DFT results

compound, space group, functional, result
WF6 (tungsten hexafluoride), Pnma, r2SCAN+rVV10, field gradient Vzz (W) 0.84 ×10²¹ V/m²; field gradient's asymmetry (W) 0.28
KGdSiTe4, P21, r2SCAN+rVV10 shifted to the HSE06 gap, calculated onset above band gap 0.19 eV; onset of direct absorption at 10 per μm 2.55 eV; direct absorption at 589 nm 1.7 per μm; efficiency of an ideal solar cell 0.5 μm thick by direct absorption 20.9 %
CuCrHfS4, Imma, r2SCAN, "band centre from the valence band top (filled shells, S 3p) -3.63 eV"
Ca2AuGa12, P4/mmm, r2SCAN, states at the Fermi level 0.17 per eV per atom
Ca(NH3)2(BH4)2 (calcium borohydride diammoniate), Pbcn, r2SCAN+rVV10, shear modulus 10.3 GPa; Young's modulus 26.4 GPa; Poisson ratio 0.29; density 1.11 g/cm³; hydrostatic bulk modulus 20.6 GPa; universal anisotropy index 0.26
CuAsO4, I41md, r2SCAN, electron density of states mass 1.6 m_e; effective density of conduction states at 300 K 4.9e+19 per cm³; distance to the next conduction band of its spin 0.35 eV; hole mass 2.0 m_e; hole density of states mass 4.4 m_e; effective density of valence states at 300 K 2.3e+20 per cm³
Li4CaBi2, R-3m, r2SCAN, calculated band gap 0.95 eV
C14H10CuI2O5, P-1, r2SCAN+rVV10, energy above hull 245 meV/atom; cohesive energy 5.04 eV/atom; density 2.45 g/cm³; formation energy with spin-orbit coupling -0.270 eV/atom
MnNi2Pt, I-4m2, r2SCAN, states at the Fermi level 1.16 per eV per atom
LaNdCl6, P-6, r2SCAN+rVV10, formation energy -2.81 eV/atom
K4Li2TiGe4O13, P4nc, r2SCAN, electron mass (in the ab plane) 0.88 m_e; electron mass (along c) 0.59 m_e
ScTiAl4, F-43m, r2SCAN, plasma frequency 2.91 eV; rms Fermi velocity 3.62 ×10⁵ m/s; resistivity times mean free path 24.0 ×10⁻¹⁶ Ω m²; spin polarisation of current -80 %